(0001) surface of β-Si3N4 covered with NH2 (6.0 nm⁻²) and NH (6.0 nm⁻²), reaction N-Si(SiCl3)Cl2* + NH2 → N-Si(SiCl3)Cl(NH2)* + Cl (ligand's substitution by a radical; following N-H* + Si2Cl6 → N-Si(SiCl3)Cl2* + HCl; the grafted Si is bonded to one NH of the surface; SiCl3 = trichlorosilyl), periodic cell with a 1.50 nm² cross section
functional: transition-state theory on r2SCAN+rVV10
remark: not checked against measurements; a barrierless path may exist
log10 of the number of barrier crossings per second per free site from the gas at 1 Torr and 300 °C: -0.3
log10 of the number of barrier crossings per second per free site from the gas at 1 Torr and 400 °C: 0.1
log₁₀ of the barrier-crossing rate constant (s⁻¹) starting from the initial state at 100 °C: 5.6
log₁₀ of the barrier-crossing rate constant (s⁻¹) starting from the initial state at 200 °C: 6.9
log₁₀ of the barrier-crossing rate constant (s⁻¹) starting from the initial state at 300 °C: 7.6

NbAs (space group I41md, tetragonal), freestanding (100) thin film (t = 0.69 nm), 4 atomic layers thick, [010] transport at 300 K, states projected onto atom-centered spheres
functional: DFT-r2SCAN
remark: magnetic here, unlike the bulk, perhaps spuriously; functionals differ widely on its moments; another spin state competes
proportion of the total ballistic conductance G_bal on the Nb and As atoms of plane 1 from the top: 29.2 %
proportion of the total ballistic conductance G_bal on the Nb and As atoms of plane 2 from the top: 20.8 %

antipolar orthorhombic (Pbca) ZrO2 with La on 3.12% of the cation sites and V on 3.12% of the cation sites, stress-free, one quasi-random Zr30LaVO64 cell
functional: DFT (LDA)
remark: not checked against measurements
energy difference from the polar Pca2_1 phase, E − E(Pca2_1): -11.8 meV per formula unit

O2* splitting into 2 O* on Rh(111) precovered with 1.3 hfac per nm², 1.57 nm² cell, hfac: hexafluoroacetylacetonate
functional: optB88-vdW//rev-vdW-DF2
remark: the same calculation in rev-vdW-DF2 missed its lab check on clean surfaces' barriers
energy barrier for the surface reaction from the adsorbed initial state: 0.14 eV
reverse barrier referenced to the products adsorbed separately: 2.75 eV

pristine Ru(0001) slab, band of the C-C stretch of CH bonded to two C and Ru (mixed with the skeletal bend at Ru bonded to two C and 9 Ru; the 2nd highest in wavenumber of 3 such; one mode per cell) at the reacting site before the step C5H5* → C5H4* + H* (earlier: Cp is adsorbed alone), lateral cell size 1.0 nm²
functional: r2SCAN+rVV10
mean bond distance of the stretching bonds: 1.460 Å
k_∥ (Cartesian, interatomic, along the bond): 22.3 eV/Å²
relative contribution of the named vibration to the band: 59 %

InGaZnO4 (space group P2/m), W on Ga's site, Ga and Zn ordered in rows, charge +2, spin 1/2, about Cs symmetry, nucleus: In with 6 O at 2.12 to 2.29 Å, 3.69 Å from the atom with the most spin, mean of 2 alike
functional: DD-PBE0 on HSE06 geometries
remark: sensitive to the k-mesh; the isotropic part lacks core polarization
Fermi contact hyperfine parameter a of ¹¹⁵In: 36.6 MHz
anisotropic ¹¹⁵In hyperfine interaction constant b (A∥ = a + 2b): 1.53 MHz

gallium zinc oxide (amorphous, 2 Ga per 1 Zn), Zn atom (bonded to 4 O at 1.94 to 2.10 Å), non-defective cell, melt-quench realization 5
functional: LAK on r2SCAN geometries
remark: such values missed their lab check; a learned potential made the glass
⁶⁷Zn quadrupolar coupling constant C_Q: 34.7 MHz

bare Co(0001), ordered monolayer of the sulfonic acid C10H5F17O3S (R-SO3H → RSO3* + ½ H2, R = 1H,1H,2H,2H-perfluorodecyl), 2.72 molecules per nm², 1 per cell
functional: rev-vdW-DF2
remark: not checked against measurements
average reaction energy per adsorbate (uncoated surface and gas as reference, negative = favourable): -2.02 eV
areal reaction energy ΔE/A (uncoated surface and gas as reference, ΔE < 0 favorable): -5.5 eV/nm²
bare-substrate work function: 5.23 eV

hydroxylated monoclinic HfO2(-111), with 2.3 terminal OH and 2.3 bridging OH per nm², C atom (bonded to 3 H and N; one of 8 alike) of intact adsorbed Sn(NMe2)4, coverage 0.76 per nm²
functional: PBEsol ΔSCF on r2SCAN+rVV10 geometries
remark: its lab check passed, but had no case like this; at best metastable, as a reacted form is lower
C 1s binding energy (referenced to the vacuum level of the adsorbate-free surface, calibrated to one measured line): 290.38 eV

low quartz (SiO2), Re substituting for Si, charge +2, spin 1/2, about C2 symmetry, nucleus: O with 1 Si at 1.72 Å and 1 Re at 1.77 Å, 1.77 Å from the atom with the most spin, mean of 2 alike
functional: PBEsol on HSE06 geometries
isotropic ¹⁷O hyperfine constant A_iso: -1.16 MHz
anisotropic ¹⁷O hyperfine coupling constant b (A∥ = a + 2b): -12.6 MHz
¹⁷O C_Q: -3.79 MHz
atomic spin population (Voronoi partitioning): 0.074 electrons

Ga2O3 with an amorphous structure, Ga atom (bonded to 4 O; to 5 O without the defect; 2.33 Å from the defect) at an O vacancy (charge 0; the missing O was bonded to 3 Ga; nearest metals Ga at 1.4 Å, Ga at 1.7 Å, Ga at 2.3 Å, Ga at 3.0 Å and Ga at 3.6 Å)
functional: DFT-r2SCAN
remark: not checked against measurements; a learned potential made the glass; with the core hole its sign may differ
initial-state Ga 1s core-level binding energy shift relative to the Ga average in the defect-free film: 0.25 eV
defect-induced initial-state shift in the Ga 1s binding energy of the same atom: 0.38 eV

O atom transfer from adsorbed CH3N(CH3)CH2C(CH3)O to the Al-terminated NiAl(100) surface, leaving CH3CCH2N(CH3)CH3*
functional: r2SCAN+rVV10//rev-vdW-DF2
remark: the same calculation in rev-vdW-DF2 missed its lab check
energy barrier for the surface reaction from the adsorbed initial state: 0.82 eV
apparent activation barrier, referenced to the gas-phase reactant: -2.82 eV

c-Si, pair made of Pt on a lattice site and interstitial Si, overall spin moment 1 μB when the defect charge is +1, 0 μB when it is 0
functional: DFT-r2SCAN
remark: it has rearranged away from the named sites; one charge would lose its carrier to a band; depends on the cell's size; this method missed its lab check
(+1/0) level relative to the valence band maximum: -0.07 eV
(+1/0) level's depth below the conduction band minimum: 0.85 eV

unimolecular decomposition of WCl4(NH2)(g) to WCl3(NH2)(g) and Cl(g)
functional: CCSD(T)//ωB97X-D3(BJ)
remark: not checked against measurements
bond dissociation energy (BDE) at 0 K: 3.34 eV

Ti5Si3(0001) slab with one As atom substituted at the Ti site 1.1 Å below its Si/Ti-terminated surface, off-site relaxation of As
functional: rev-vdW-DF2
remark: this method missed its lab check on pure metals
substitution energy E_sub with AsH3 gas minus 3/2 H2 as the As reservoir and solid Ti as the Ti reservoir: 0.75 eV
E_seg (vs. equivalent site 3.8 Å deep, negative when this site is preferred): -0.69 eV

bare IrO2(110), etch step CCl4(g) → CCl3 (on 1 Ir) + Cl (on 1 Ir), where the CCl3 is held only through its Cl, with no bond from its C to the surface (CCl4 breaking its C-Cl bond), 1.20 nm² cell
functional: r2SCAN+rVV10
Cl-C separation at the saddle point (bond broken in the reaction): 2.40 Å
lower limit of the imaginary vibrational frequency at the transition state: 128 1/cm

(In, Ta) co-doped anatase TiO2 (1 In_Ti + 1 Ta_Ti in 16 f.u.), lowest-energy arrangement found, stress-free relaxation, space group Pm, anatase axes a ≤ b, mechanically clamped single domain at 0 K
functional: r2SCAN+rVV10 with PBEsol's Born charges and ε∞
remark: this method missed its lab check; functionals disagree on whether it's polar
b-axis relative permittivity between −1 and +1 MV/cm: 63.0
ΔP_b from 0 to 1 MV/cm (E ∥ b): 5.49 μC cm⁻²
ESD at 1 MV/cm along b: 2.69 J/cm³

TiSi2 (space group Cmcm, orthorhombic), Mn substituting for Ti
functional: RPBE on r2SCAN geometries
remark: not checked against measurements
dissolution energy of Mn with elemental bulk Mn and Ti as reference states: 1.88 eV

Pd2Si (space group P-62m, hexagonal), Ir in solid solution, rich limits from the elemental reference phases or the onset of spontaneous vacancy formation, neglecting secondary compound phases
functional: PBEsol on r2SCAN geometries
remark: not checked against measurements; this route is in doubt
equilibrium activation energy for diffusion by the interstitial mechanism, relative to its most stable site (Pd-rich limit): 2.86 eV
equilibrium activation energy for diffusion by the interstitial mechanism, relative to its most stable site (Si-rich limit): 4.01 eV

HfF4(-111), reaction Hf* + 4 F* + Ga(NMe2)3(g) → Hf vacancy + HfF3(NMe2)(g) + GaF(NMe2)2(g) at a top Hf atom (originally bonded to 6 F), 1.78 nm² cell
functional: rev-vdW-DF2//r2SCAN+rVV10
remark: r2SCAN+rVV10 missed its lab check on which materials etch
ΔE_rxn per atom removed (overall reaction): 2.71 eV

hexagonal GaN, pair made of B substituting for Ga and the F interstitial, charge 0, C1 but nearly Cs symmetry, local vibrational mode: the 3rd highest of 7
functional: DFT-r2SCAN
remark: may lie within the host's longitudinal optical band
harmonic wavenumber: 782 1/cm
harmonic vibrational frequency with the defect's ¹¹B replaced by ¹⁰B: 798 1/cm
harmonic vibrational frequency with one ¹⁴N atom 1.63 Å from the defect's B replaced by ¹⁵N: 775 1/cm

zinc blende ZnO with Mn on 16.7% of the cation sites, stress-free, one quasi-random Zn40Mn8O48 cell
functional: r2SCAN+rVV10
remark: an electronic state is unsure
effective coordination number (ECN) of Zn: 4.0
mean bond length around Zn: 1.968 Å
effective coordination number (ECN) of Mn: 4.0
mean bond length around Mn: 2.031 Å
effective coordination number (ECN) of O: 4.0
mean bond length around O: 1.977 Å

Hf0.5Zr0.5O2 (polar orthorhombic, Pca2_1) co-doped with Al on 6.25% and Ti on 3.12% of cation sites, with charge-compensating vacancies on 1.56% of the O sublattice, at zero stress, single quasirandom Zr15Hf14Al2TiO63 supercell without domain walls, tensor axes: 1 long axis, 3 along P (P = 0 in fluorite)
functional: DFT-r2SCAN
remark: not checked against measurements
effective piezoelectric coefficient d33,f of a clamped film along c: -4.11 pm/V

Re (space group P63/mmc, hexagonal), Pd in solid solution
functional: DFT-r2SCAN
remark: this method missed its lab check on differences between solutes
equilibrium vacancy-mechanism diffusion activation energy Q, measured from its lowest-energy site: 5.04 eV